## orthorhombic Mg3ZnSn2O8 (Imm2, orthorhombic), neutral O vacancy defect (next to 1 Mg, 2 Sn and 1 Zn), 28-atom cell
DFT-LDA results
computed largest spacing between adjacent energy levels near the Fermi level: 1.271 eV
computed energy of the lowest unoccupied state relative to the highest occupied state: 1.271 eV

## monoclinic CdZnSeTe (Cc, monoclinic), Zn-site Cu, 1 in 8
HSE06 hybrid DFT results
remark: doubtful: the k-mesh, or the interpolation on it, may be too coarse
computed largest spacing between adjacent energy levels near the Fermi level: 1.442 eV

## rhombohedral Lu2C3N6 (R32, rhombohedral)
DFT (PBEsol) results
computed largest spacing between adjacent energy levels near the Fermi level: 3.608 eV
computed energy of the lowest unoccupied state relative to the highest occupied state: 3.608 eV

## tetragonal Cu2CdSnTe4 (I-42m, tetragonal), Cd-site Se, 1 in 4
B3LYP results
computed largest spacing between adjacent energy levels near the Fermi level: 0.974 eV
computed energy of the lowest unoccupied state relative to the highest occupied state: 0.974 eV

## tetragonal CuHg2BS4 (I-4, tetragonal), Hg-site Ag (site 1 of 2), 1 in 8
HSE06 hybrid DFT results
remark: doubtful: the k-mesh, or the interpolation on it, may be too coarse
computed largest spacing between adjacent energy levels near the Fermi level: 1.258 eV

## orthorhombic KH2N (P21212, orthorhombic), neutral N vacancy defect, 32-atom cell
HSE06 hybrid DFT results
remark: doubtful: the moment doesn't fit the electron count, so bands are partly filled on this k-mesh
computed largest spacing between adjacent energy levels near the Fermi level: 2.873 eV
computed energy of the lowest unoccupied state relative to the highest occupied state: 0.000 eV
net spin magnetisation per cell: 0.750 μB
highest spin magnetic moment among all atomic sites: 0.020 μB

## rhombohedral Sr2AsI (R-3m, rhombohedral)
BLYP results
computed largest spacing between adjacent energy levels near the Fermi level: 1.614 eV
computed energy of the lowest unoccupied state relative to the highest occupied state: 1.614 eV

## tetragonal La2NbO5 (I4/m, tetragonal), neutral O vacancy defect (next to 1 Nb), 32-atom cell
DD-r2SCANH results
remark: doubtful: the moment doesn't fit the electron count, so bands are partly filled on this k-mesh
computed largest spacing between adjacent energy levels near the Fermi level: 0.404 eV
computed energy of the lowest unoccupied state relative to the highest occupied state: 0.000 eV
net spin magnetisation per cell: 1 μB
highest spin magnetic moment among all atomic sites: 0.127 μB

## rhombohedral MgGa2HfO6 (R3, rhombohedral)
DFT (PBEsol) results
computed largest spacing between adjacent energy levels near the Fermi level: 3.613 eV
computed energy of the lowest unoccupied state relative to the highest occupied state: 3.613 eV

## AcYTl2Se4 (P2/m), Hg substituting for Tl (site 1 of 2), 1 in 8
r2SCAN meta-GGA results
computed largest spacing between adjacent energy levels near the Fermi level: 1.173 eV
computed energy of the lowest unoccupied state relative to the highest occupied state: 0.000 eV

## hexagonal TiSiC2 (P63mc, hexagonal), Si-site Ga, 1 in 8
AM05 results
computed largest spacing between adjacent energy levels near the Fermi level: 0.978 eV
computed energy of the lowest unoccupied state relative to the highest occupied state: 0.000 eV

## Chevrel-phase Mo3Te4
r2SCAN+SOC results
computed largest spacing between adjacent energy levels near the Fermi level: 0.738 eV
measured: band gap = 0 eV (hR15, a metal, no gap)